Computed values

MgLa2FeSe5S in P1 by MACE-MPA-0 (machine-learned potential) -> shear modulus (Hill average) 12.46 GPa, Young's modulus (Hill average) 33.78 GPa, highest zone-centre vibration of the computed cell 317.2 cm⁻¹, energy of mixing from MgLa2FeS6 and MgLa2FeSe6 in the R-3 structure -16.51 meV/atom, Poisson's ratio (Hill average) 0.356, longitudinal speed of sound in a polycrystal 3.203 km/s
Co2Pt3Cu in P4/mmm by EV93 -> density of states within about 0.2 eV of the Fermi level 0.777 states/eV per atom, spin polarisation near the Fermi level -53.96 %, largest spin moment on one atom 1.983 μB
Hf4AuGeN2 in P-6m2 by HSEsol -> density of states within about 0.2 eV of the Fermi level 0.293 states/eV per atom
dittmarite-type KH2CoPO5 by DFT (PBEsol) -> largest spin moment on one atom 2.539 μB
Pt5PdCu4 in P4/mmm, (101) surface plane, thickness t = 10.8 Å by r2SCAN+SOC -> calculated band gap 0.00 eV
Nb3B2 in P4/mbm by SOGGA -> density of states within about 0.4 eV of the Fermi level 0.304 states/eV per atom
ZrP2O6F2 in P-3, neutral F vacancy, 33-atom supercell, elemental reference states by SevenNet-l3i5+D3(BJ) (machine-learned potential) -> formation energy 5.02 eV
Sr2Ag, (101) film, about 10 Å thick, with La for the outermost Sr by DFT (PBEsol) -> work function 2.81 eV
Ti2C in P-3m1, (11-20) surface plane, thickness t = 9.1 Å by r2SCAN+rVV10 -> density of states within about 0.2 eV of the Fermi level 0.848 states/eV per atom
Ti2CuSn in P4/mmm, Pd-on-Cu substitution, 1 of 8 replaced by r2SCAN meta-GGA -> lattice constant a 3.979 Å, lattice constant c 4.170 Å, mean distance from the doped site to its 12 nearest neighbours 2.877 Å, change in volume per atom 0.458 %
WMoRuIr in Pmmm, neutral Ru-on-Mo antisite, 32-atom cell by r2SCAN+SOC -> density of states within about 0.4 eV of the Fermi level 0.734 states/eV per atom
Fe5Si3 in P63/mcm, Ir substituting for Si, 1 in 12 by MACE-MPA-0 (machine-learned potential) -> substitution energy 2.06 eV
YCo2In in Pmma, Ag-on-In substitution, 1 of 8 replaced by HSE06 hybrid DFT (remark: doubtful: it includes the strain energy of another functional's geometry) -> substitution energy 0.23 eV
Ta2FeIr2NiZn2 in P-4m2, neutral Ni vacancy, 32-atom cell, from the pure elements by r2SCAN meta-GGA (remark: doubtful: it includes the strain energy of another functional's geometry) -> formation energy 1.56 eV
PdAuIn2 in P-3m1 by BEEF-vdW -> calculated band gap 0.00 eV
LiCeCu2P2, slab cut parallel to the (11-20) plane, thickness: approx. 8 Å by BEEF-vdW -> work function 3.63 eV
Ru2RhNi2Al5 in P4mm by r2SCAN meta-GGA -> lattice constant a 2.971 Å, lattice constant c 14.37 Å
TaIr in P4/mmm, neutral Ta vacancy, 32-atom cell by r2SCAN+SOC -> density of states within about 0.4 eV of the Fermi level 0.702 states/eV per atom
Ba3Zn2NiO6 in C2 by PET-OMat-S+D3(BJ) (machine-learned potential) -> shear modulus (Hill average) 31.01 GPa, Young's modulus (Hill average) 83.10 GPa, highest zone-centre vibration of the computed cell 605.6 cm⁻¹, energy of mixing from BaZnO2 and BaNiO2 in the P3121 structure 1.970 meV/atom, Poisson's ratio (Hill average) 0.340, longitudinal speed of sound in a polycrystal 4.755 km/s
Ag2In3Bi in Fmm2, (110) surface plane, thickness t = 4.9 Å by HSE06 hybrid DFT -> calculated band gap 0.00 eV
H2CuSe2O6 in P21/c, Al substituting for Cu, 1 in 4 by rMS-RPBEl (remark: not the ground state; doubtful: it includes the strain energy of another functional's geometry) -> substitution energy -4.61 eV
Ti5Si3N in P63/mcm, neutral O interstitial defect, 36-atom supercell, elemental reference states by r2SCAN+D3(BJ)-ATM -> formation energy -2.03 eV
Ni4Au3 in I4/mmm, (100) surface plane, thickness t = 6.9 Å by HSE06 hybrid DFT (remark: doubtful: the cells may be in different spin or electronic states, so their differences needn't come from the stated change) -> net magnetic moment 0.55 μB per atom
K2NiBr5 in P4/mmm, S-on-Br substitution (5-fold site), 1 of 20 replaced by HSE06 hybrid DFT (remark: doubtful: the cells may differ in a second way, such as a distortion that only some of them made, so their differences needn't come from the stated change) -> net spin moment of the cell 4.003 μB, largest spin moment on one atom 1.207 μB
BaSr2FeO5, slab cut parallel to the (010) plane, ~12 Å thick, indexed on the ordered crystal's axes, outermost O replaced by S by vdW-DF-cx (remark: doubtful) -> density of states within about 0.2 eV of the Fermi level 0.302 states/eV per atom, spin polarisation near the Fermi level -54.30 %
In2Te5(II) in C2/c, sheet, 2 layers by rVV10 -> mean distance to the nearest neighbour 2.868 Å, height between the outermost atoms 11.08 Å, mean spacing of the layers 6.838 Å
HfZr9Ga6O2 in Amm2, near configuration by optPBE-vdW (remark: doubtful: it includes the strain energy of another functional's geometry) -> interaction energy of the pair (negative for attraction) 0.003 eV
BaIrF6 in R-3m, La-on-Ba substitution, 1 of 8 replaced by PET-OMat-S (machine-learned potential) -> substitution energy -1.52 eV
YbF3, (010) film, about 10 Å thick by N12 (remark: 4f levels left out) -> ionization potential 9.36 eV
Al2Se5 in C2/m, isolated sheet, 2 monolayers by TASK -> ionization potential 5.57 eV
CaAuBi in Cmc21 by DFT (PBEsol) -> density of states within about 0.4 eV of the Fermi level 0.218 states/eV per atom
Ru4Rh3Co5 in P3m1, Pd-on-Ru substitution (site 1 of 4), doped with 25% palladium by DFT-LDA -> density of states within about 0.4 eV of the Fermi level 1.305 states/eV per atom, spin polarisation near the Fermi level -3.40 %, net spin moment of the cell 7.307 μB, largest spin moment on one atom 1.757 μB